[DFT (PBEsol)] scheelite-type silver pertechnetate: mass per unit volume = 5.721 g/cc, average distance from each atom to its closest neighbor = 1.844 Å, lattice parameter a = 5.258 Å, c = 11.33 Å, average Ag-site bond length (8 nearest neighbors) = 2.496 Å; vs experiment: a = 5.319, c = 11.875 Å (scheelite, X-ray diffraction)
[r2SCAN+D3(BJ)] HI in Cmc21, at 1 GPa: softest optical mode frequency at q = 0 (negative if unstable) = 47.45 cm⁻¹
[MACE-MPA-0 (machine-learned potential)] Ti4GaO2S in P-6m2, hexagonal (remark: doubtful: it relaxed to a cell whose proportions differ from the given one's by over 8%): volume per atom = 12.7 Å³ per atom
[HSE06 hybrid DFT] AlB2N3 in I-4m2, tetragonal: calculated VBM–CBM gap = 4.58 eV
[MS2] TiMoSi3C5 in P3m1, trigonal (remark: doubtful: it includes the strain energy of another functional's geometry): heat of formation = 0.10 eV/atom
[MACE-MPA-0 (machine-learned potential)] InSi2 in R-3m: K_0 = 38 GPa
[PET-OMAD-S (machine-learned potential)] MgHg2Se3 in Cmc21, orthorhombic: θ_D from the mean sound velocity = 150.7 K
[DFT (PBEsol)] Pb4CdS5 in I4/m, tetragonal: heat of formation = -0.55 eV/atom
[PET-OMAD-S (machine-learned potential)] Bi2ScAlO6 in R3, rhombohedral, under biaxial strain of -0.75% in the (0001) plane: E(ε) − E(0) = 1.522 meV atom⁻¹, direction-averaged in-plane stress σ_ip (positive for tension) = -2.600 GPa
[mTASK] Li2TlP in Fm-3m, cubic: effective mass of electrons = 0.09 mₑ
[HSE06 hybrid DFT] CuZn2Ge in P63/mmc: softest optical mode frequency at q = 0 (negative if unstable) = 41.94 cm⁻¹
[HISS+SOC] K4NiSb2S8 in P-1, triclinic: volume per atom = 29.2 Å³ per atom
[DFT (PBEsol)] PbZn4S4Te in R3m (remark: without LO-TO splitting): maximum zone-center phonon frequency (no LO-TO splitting) = 323 cm⁻¹
[rev-vdW-DF2] ScPt2Zn in I4/mmm, tetragonal: volume per atom = 15.7 Å³ per atom
[HSE06 hybrid DFT] Be2SnGeP4 in I-4, tetragonal, under biaxial strain of -1.5% in the (001) plane: out-of-plane strain normal to (001) = 1.078 %
[optB88-vdW] Hf2Ru in P-3m1, trigonal: density of states N(E) averaged over approximately E_F ± 0.2 eV = 1.222 states/eV per atom